crystal & system & theory & remark & infrared intensity I$_⊥$ (per cell, field perpendicular to the surface plane) [km/mol] \\
\hline
hydroxylated (101) face of α-cristobalite SiO$_2$ with 4.9 OH nm⁻² present as single silanols & band of the Si-O stretch of OH bonded to Si (mixed with the motion of the slab's own bonds; 2 modes per cell) at the reacting site after the step O-H* + Si(nPr)Cl3 → O-SiCl3* + C3H8, 1.6 nm² supercell & r2SCAN+rVV10 & not checked against measurements; the product may have lower forms & 43 \\